Computed values

Formula & Space group & Theory & Perceptual lightness L* & CIELAB a* (+ red, − green) & b* (CIELAB color) & CIELAB chroma \\
\hline
BaPdAs & P-6m2 & r²SCAN+rVV10 & 76 & -5 & 12 & 13 \\
hexagonal HoGa2 (holmium digallide) & P6/mmm & r²SCAN & 74 & 2 & 4 & 4 \\
orthorhombic TiAl (titanium monoaluminide) & Pnma & r²SCAN & 78 & -1 & 0.00 & 1 \\
Ti2Pt2Cu & P4/mbm & r²SCAN & 79 & -2 & 7 & 7 \\